Computed values

According to DFT (r2SCAN), Pd2Cu5Au2 (space group C2/m) has a theoretical band-gap energy (incl. SOC) of 0.00 eV. According to r2SCAN+rVV10, CsRb2CuO2 (space group I4/mmm) has a cell volume per atom of 24.7 Å³ per atom.